Computed values

## tetragonal TiCo₄Ge₃ (space group I4/mmm, no. 139)
HSEsol results
theoretical band gap: 0.0 eV

## cubic KMnCl₃, biaxially strained by -1% in the (111) plane
HSE06 hybrid DFT results
theoretical band gap: 5.4 eV

## monoclinic Hf₂Zr₂S₅Te₃ (space group Pm, no. 6)
HSE06+D3(BJ) results
theoretical band gap: 0.0 eV

## cubic Y₂Si₂O₇ (space group Fd-3m, no. 227), +0.5% uniaxial strain parallel to [110]
HSE06 hybrid DFT results
theoretical band gap: 6.7 eV